DFT results

formula & symmetry & system & method & volume per atom [Å3/atom] \\
\hline
PdRuSi & P-62m & +2% biaxial strain in the (0001) plane & GGA-PBEsol & 13.8 \\